Simulation summary

Compound, System, Theory, Remark, Result
a free-standing (110) film of 2 cation layers cut from tetragonal (P42/nmc) Hf0.5Zr0.5O2, "indexed on a 3.6 × 3.6 × 5.2 Å cell, Hf and Zr in alternate planes, with 2 × (O replaced by 2 F) on each face per 26 Å² cell", r²SCAN+rVV10, "not checked against measurements; the film left that phase as it relaxed, and what it became depends on the search", "bulk-referenced out-of-plane strain between cation planes 1 and 2 (labeled from the surface, two-face average) 11.3 %"
a free-standing (010) film of 6 cation layers cut from monoclinic (P21/c) ZrO2, "at -3% biaxial strain, bare", r²SCAN+rVV10, this method missed its lab check, "bulk-referenced out-of-plane strain between cation planes 1 and 2 (labeled from the surface, two-face average) -7.1 %; bulk-referenced out-of-plane strain between cation planes 2 and 3 (labeled from the surface, two-face average) 2.0 %; bulk-referenced out-of-plane strain between cation planes 3 and 4 (labeled from the surface, two-face average) -0.6 %"
a free-standing (011) film of 8 cation layers cut from monoclinic (P21/c) HfO2, "at -1.5% biaxial strain, bare", r²SCAN+rVV10, this method missed its lab check, "bulk-referenced out-of-plane strain between cation planes 1 and 2 (labeled from the surface, two-face average) -10.9 %; bulk-referenced out-of-plane strain between cation planes 2 and 3 (labeled from the surface, two-face average) 2.2 %; bulk-referenced out-of-plane strain between cation planes 3 and 4 (labeled from the surface, two-face average) -0.3 %; bulk-referenced out-of-plane strain between cation planes 4 and 5 (labeled from the surface, two-face average) 0.2 %"
free-standing slab model of the anatase (I41/amd) TiO2 (101) surface containing 4 cation layers, "2×1 surface unit cell, area 39 Å², NH3 adsorbed on both sides, 2 on each", r²SCAN+rVV10, not checked against measurements, "bulk-referenced out-of-plane strain between cation planes 1 and 2 (labeled from the surface, two-face average) 0.4 %; bulk-referenced out-of-plane strain between cation planes 2 and 3 (labeled from the surface, two-face average) -0.4 %"